Simulation summary

compound & symmetry & functional & result \\
\hline
weberite-type Gd3NbO7 & Cmcm & r2SCAN meta-GGA & distance between the nearest niobium and oxygen atoms 1.97 Å; distance between the nearest gadolinium and oxygen atoms 2.23 Å \\
La2Pt4BiSb3 & P-4m2 & r2SCAN meta-GGA & electronic density of states at the Fermi level N(E_F) 0.35 per eV per atom \\
C4H8MgN2O8S & P-1 & HSE06 hybrid DFT & calculated bandgap energy 4.54 eV \\
SrCuInS3 & P21/m & r2SCAN meta-GGA & bulk-to-shear modulus ratio 1.88; longitudinal sound velocity 4.65 km/s; shear-wave speed c_s 2.59 km/s; average sound velocity 2.89 km/s; T_D 308 K; κ_min 0.70 W m-1 K-1 \\
NaTlReBr6 & P-31c & r2SCAN+rVV10 & ΔE_f -0.82 eV per atom \\
Ca3AgAu & Pm & r2SCAN meta-GGA & atomic volume 30.1 Å3/atom \\
Ag5F & Cm & r2SCAN meta-GGA & reflectivity for light of wavelength 450 nm 45 %; reflectivity for light of wavelength 550 nm 56 %; reflectivity for light of wavelength 633 nm 70 %; reflectivity for light of wavelength 650 nm 71 % \\
RbHg2F8 & C2/m & HSE06 hybrid DFT & calculated bandgap energy 0.00 eV \\
CoAu5Zn6 & C2/m & r2SCAN meta-GGA & Co 3d orbital occupancy per atom 7.9; E_F-referenced center of mass of the occupied Co 3d partial DOS -2.41 eV; Au 5d orbital occupancy per atom 9.8; E_F-referenced center of mass of the occupied Au 5d partial DOS -5.25 eV; Zn 3d orbital occupancy per atom 10; E_F-referenced center of mass of the occupied Zn 3d partial DOS -7.87 eV \\
Fr2CdH4 & Pnma & r2SCAN meta-GGA & cadmium electric field gradient (V_zz) 1.73 ×10²¹ V/m²; Cd quadrupolar asymmetry parameter η_Q 0.50 \\
Cs2TlMoF6 & Fm-3m & r2SCAN+U shifted to the HSE06 gap & refractive index in the long-wavelength limit 1.67; ion-clamped dielectric constant 2.80; index of refraction at 589 nm 1.70; Abbe number (ν_d) 33; optical absorption edge at 1 μm⁻¹ (direct transitions only) 4.20 eV; calculated absorption onset relative to the band gap 0.31 eV \\
Na3PaCl7 & Cm & r2SCAN+rVV10 & magnetization M 0.09 Bohr magnetons per atom \\
WCoNi2 & Cmcm & r2SCAN meta-GGA & ΔE_f 0.03 eV per atom \\
C13H10FNO & P-1 & r2SCAN+rVV10 & atomic volume 9.1 Å3/atom \\
ScPt7P2 & I4/mmm & r2SCAN meta-GGA & distance between the nearest platinum and phosphorus atoms 2.41 Å; distance between the nearest scandium and platinum atoms 2.79 Å \\
AsTe & P-3m1 & r2SCAN+rVV10 & color coordinate L* 91; CIE a* -1; b* -1; metric chroma C*_ab 2 \\